Calculated properties

1. insertion VCl$_4$(g) + SiCl$_2$(g) → V(SiCl$_3$)Cl$_3$(g): PBE0-D3(BJ) on a saddle from the learned potential OrbMol-v2 (remark: not checked against measurements; DFT didn't confirm this saddle) transition-state electronic energy relative to the separated reactants (doublet path) -23.9 kJ/mol
2. gas-phase ligand exchange Ni(Me-amd)2 + BH3 → NiH(Me-amd) + BH2N(C(CH3)(NCH3))(CH3), Me-amd: N,N'-dimethylacetamidinate: ωB97M-V on a saddle from the learned potential OrbMol-v2 (remark: not checked against measurements; DFT didn't confirm this saddle) transition-state electronic energy relative to the separated reactants (triplet path, step 2 of 2) -78.1 kJ/mol
3. addition reaction CrO$_2$Cl$_2$ + N$_2$H$_4$ → CrO(NH$_2$NH)(OH)Cl$_2$ in the gas phase: PW6B95-D3(BJ) on a saddle from the learned potential OrbMol-v2 (remark: not checked against measurements; DFT didn't confirm this saddle) transition-state electronic energy relative to the separated reactants (singlet path) 37.6 kJ/mol
4. oxidative addition reaction CoCl$_2$ + CH$_3$OH → CoH(CH$_3$O)Cl$_2$ in the gas phase: r2SCAN-D4 on a saddle from the learned potential OrbMol-v2 (remark: not checked against measurements; DFT didn't confirm this saddle) transition-state electronic energy relative to the separated reactants (quartet path) 130.1 kJ/mol
5. addition reaction CrO$_2$Cl$_2$ + NH$_3$ → Cr(NH$_2$O)(OH)Cl$_2$ in the gas phase: PBE0-D3(BJ) on a saddle from the learned potential OrbMol-v2 (remark: not checked against measurements; DFT didn't confirm this saddle) transition-state electronic energy relative to the separated reactants (singlet path, step 2 of 2) 52.5 kJ/mol
6. the gas-phase oxidative addition RuCl2(CO)2 + HI → RuHCl2I(CO)2: PBE0-D3(BJ) on a saddle from the learned potential OrbMol-v2 (remark: not checked against measurements; DFT didn't confirm this saddle) transition-state electronic energy relative to the separated reactants (singlet path, step 2 of 2) 37.6 kJ/mol
7. Rh(hfac)(CO)$_2$(g) + N$_2$H$_4$(g) → Rh(NH$_2$NH)(CO)$_2$(g) + Hhfac(g), Hhfac: hexafluoroacetylacetone (enol), hfac: hexafluoroacetylacetonate: ωB97M-V on a saddle from the learned potential OrbMol-v2 (remark: not checked against measurements; DFT didn't confirm this saddle) transition-state electronic energy relative to the separated reactants (singlet path, step 2 of 2) 28.6 kJ/mol
8. vapor-phase oxidative addition (OA) step RuCl4 + N2H4 → Ru(NH2)2Cl4: PW6B95-D3(BJ) on a saddle from the learned potential OrbMol-v2 (remark: not checked against measurements; DFT didn't confirm this saddle; a ground state's spin is unsure) transition-state electronic energy relative to the separated reactants (singlet path, step 2 of 2) 106.1 kJ/mol
9. gas-phase abstraction pathway from GeH$_4$ + Br to GeH$_3$ + HBr: ωB97M-V on a saddle from the learned potential OrbMol-v2 (remark: not checked against measurements; DFT didn't confirm this saddle) transition-state electronic energy relative to the separated reactants (doublet path) -12.5 kJ/mol
10. gas-phase oxidative addition TaHCp2 + CH4 → TaH2(CH3)Cp2: ωB97M-V on a saddle from the learned potential OrbMol-v2 (remark: not checked against measurements; DFT didn't confirm this saddle; strong spin-orbit coupling is left out) transition-state electronic energy relative to the separated reactants (triplet path) 318.2 kJ/mol
11. insertion ScBr$_3$(g) + SiF$_2$(g) → Sc(SiBrF$_2$)Br$_2$(g): r2SCAN-D4 on a saddle from the learned potential OrbMol-v2 (remark: not checked against measurements; DFT didn't confirm this saddle) transition-state electronic energy relative to the separated reactants (singlet path, step 2 of 2) -90.6 kJ/mol
12. metathesis reaction PtH(CH$_3$)(CO)$_2$ + AlH$_3$ → PtH$_2$(CO)$_2$ + AlH$_2$(CH$_3$) in the gas phase: ωB97M-V on a saddle from the learned potential OrbMol-v2 (remark: not checked against measurements; DFT didn't confirm this saddle) transition-state electronic energy relative to the separated reactants (singlet path) -52.2 kJ/mol
13. gas-phase ligand-exchange reaction ReF$_6$ + SiH$_3$N(CH$_3$)$_2$ → Re(N(CH$_3$)$_2$)F$_5$ + SiH$_3$F: r2SCAN-D4 on a saddle from the learned potential OrbMol-v2 (remark: not checked against measurements; DFT didn't confirm this saddle; strong spin-orbit coupling is left out) transition-state electronic energy relative to the separated reactants (doublet path) -20.8 kJ/mol
14. oxidative addition reaction Ir(CH$_2$CHCH$_2$)(CO)$_3$ + SiH$_4$ → IrH(CH$_2$CHCH$_2$)(SiH$_3$)(CO)$_3$ in the gas phase: ωB97M-V on a saddle from the learned potential OrbMol-v2 (remark: not checked against measurements; DFT didn't confirm this saddle) transition-state electronic energy relative to the separated reactants (singlet path) 39.5 kJ/mol
15. oxidative addition reaction Pt(CH$_3$)$_2$ + PH$_3$ → PtH(CH$_3$)$_2$(PH$_2$) in the gas phase: ωB97M-V on a saddle from the learned potential OrbMol-v2 (remark: not checked against measurements; DFT didn't confirm this saddle; strong spin-orbit coupling is left out) transition-state electronic energy relative to the separated reactants (singlet path, step 2 of 2) -8.5 kJ/mol
16. gas-phase abstraction MoCp2Cl2 + H → MoCp2Cl + HCl: PW6B95-D3(BJ) on a saddle from the learned potential OrbMol-v2 (remark: not checked against measurements; DFT didn't confirm this saddle) transition-state electronic energy relative to the separated reactants (doublet path) 22.5 kJ/mol